reaction Ru(hfac)2(CO)2* → Ru(hfac)(CO)2* + hfac* on Ru(0001) precovered with 3.8 NH per nm², 1.59 nm² cell, hfac: hexafluoroacetylacetonate by r2SCAN+rVV10//rev-vdW-DF2 (remark: the same calculation in rev-vdW-DF2 missed its lab check on clean surfaces' barriers; the clean surface was searched harder than the layer; DFT didn't follow the whole path; the clean surface's value is doubtful; it binds differently on the clean surface) → energy of the transition state less that on the clean surface, both relative to the gas 0.21 eV
Y3Al5O12 garnet, Nb at the Y position (Nb_Y) by HSE06 → emission width at 300 K (electron capture at charge +2) 0.72 eV
H-capped diamond(111), each top C atom bonded to exactly one H, ordered monolayer of the alkene C12H7F17 (C-H* + R-CH=CH2 → C-CH2CH2R*, R = 1H,1H,2H,2H-perfluorodecyl), 2.61 molecules/nm², 1 per cell by rev-vdW-DF2 (remark: this kind of calculation missed its lab check; such tilts were far too large) → tilt of the tails from the surface normal 46 degrees
amorphous In-Zn-O with In:Zn = 1:1, O atom (neighbours Zn at 1.90 Å (which has 4 O), Zn at 1.95 Å (4 O), Zn at 1.99 Å (4 O), In at 2.25 Å (5 O); 2.86 Å from the defect) at interstitial H (charge -1; as H on metal; nearest metals In at 1.8 Å, In at 2.7 Å, Zn at 2.9 Å, In at 2.9 Å and Zn at 3.5 Å) by HSE06 on r2SCAN geometries (remark: such values missed their lab check; a learned potential made the glass; the structure isn't a minimum in HSE06; usually not the lowest form at this charge) → quadrupole coupling C_Q of ¹⁷O -2.54 MHz, field-gradient asymmetry η 0.66
RuSi in Pm-3m, nickel impurity atoms dissolved, chemical-potential range limited by precipitation of the pure elements or by vacancies forming spontaneously, without other compounds as competing phases by RPBE on r2SCAN geometries (remark: the same calculation in r2SCAN missed its lab check; may not be converged with the cell's size; this route is in doubt) → equilibrium activation energy of diffusion by Si vacancies, from its most stable site (Ru-rich) 2.75 eV, equilibrium activation energy of diffusion by Si vacancies, from its most stable site (Si-rich) 3.95 eV
amorphous Si2N2O slab with 1.7 NH2, 3.4 OH and 3.4 NH per square nanometre, after adsorbing 3.4 HCl per square nanometre, surface unit cell of 1.18 nm² by r2SCAN+rVV10 (remark: a rebuilt layer, which a real surface needn't reach; one patch of a glass that a learned potential made; the starting surface has a lower form) → mean Bader charge before the modification (surface Si bonded to 2 Cl of the added atoms) 3.25 e, mean Bader charge after the modification (surface Si bonded to 2 Cl of the added atoms) 3.17 e, mean length of the intact back bonds to N, O before the modification (surface Si bonded to 2 Cl of the added atoms) 1.700 Å, mean length of the intact back bonds to N, O after the modification (surface Si bonded to 2 Cl of the added atoms) 1.671 Å
reaction Hf(CpH)(NH2)Cl2* → Hf(CpH)(NH2)Cl* + Cl* on Hf/N-terminated HfN(100) by harmonic transition-state theory on r2SCAN+rVV10//rev-vdW-DF2 (remark: the same calculation in rev-vdW-DF2 missed its lab check on barriers) → log10 of the forward rate constant in s⁻¹ (200 °C) 9.9, log10 of the forward rate constant in s⁻¹ (300 °C) 10.5, log10 of the forward rate constant in s⁻¹ (400 °C) 10.8, log10 of the backward rate constant in s⁻¹ (300 °C, per site at unit coverages) 8.9
argutite (GeO2), Cd at the Ge position (Cd_Ge), spin state with total moment 2 μB for defect charge 0 and 1 μB for defect charge -1 by HISS + one-dimensional multiphonon theory with HSE06 coupling (remark: other routes probably dominate; such values missed their lab check badly, and real capture can be far faster) → direct multiphonon capture cross-section at 300 K (hole capture at charge -1) 8.8e-22 cm²
first transition state along the H3PO4-mediated Si–Ge hydrolysis pathway of an aqueous SiH(GeH3)(OH)-GeH3 cluster representing SiGe, 3 further explicit waters, etchant at 1 mol/L, direct path with no adduct; at this point: Si-O forms, Si-Ge breaks and H transfer by ωB97M-V/SMD//B3LYP-D4 → Si-Ge Wiberg bond order (bond to the leaving group) 0.33, intrinsic atomic orbital charge on the central Si 1.11 e, intrinsic atomic orbital charge on the leaving Ge -0.29 e, Si-O Wiberg bond order (forming bond) 0.63
water-induced splitting of the B(OH)2-OSi(OH)3 cluster (borosilicate glass model) at its B-O linkage in aqueous medium, in water alone, 1 additional explicit solvent water, associative mechanism by ωB97M-V/SMD//B3LYP-D4 (remark: this method missed its lab check) → gas-phase electronic part of the Gibbs energy barrier at 25 °C 36.5 kJ/mol, continuum solvation part of the Gibbs energy barrier at 25 °C 0.4 kJ/mol, zero-point part of the Gibbs energy barrier at 25 °C 3.0 kJ/mol, thermal enthalpy part of the Gibbs energy barrier at 25 °C -6.3 kJ/mol, entropic (-TΔS) part of the Gibbs energy barrier at 25 °C 49.4 kJ/mol
dissociation of adsorbed CHCCHCC into adsorbed CCCHCC and H on Al/Co-terminated CoAl(110) with 3.3 preadsorbed I atoms per nm², 0.91 nm² surface supercell by harmonic transition-state theory on optB88-vdW//rev-vdW-DF2 (remark: the same calculation in rev-vdW-DF2 missed its lab check on clean surfaces' barriers; the barrier may be too high, as the path starts above the reactants' lowest state) → log10 of the forward rate constant in s⁻¹ (200 °C) 1.5, log10 of the forward rate constant in s⁻¹ (300 °C) 3.6, log10 of the forward rate constant in s⁻¹ (400 °C) 5.1, log10 of the backward rate constant in s⁻¹ (300 °C, per site at unit coverages) 3.8
exit-channel complex of the gas-phase In(CH3)3 + Si2Cl6 → In(SiCl3)(CH3)2 + SiCl3CH3 silylation, multiplicity: singlet by ωB97M-V//ωB97X-D3(BJ) (remark: not checked against measurements) → enthalpy at 298 K relative to the separated reactants -114.8 kJ/mol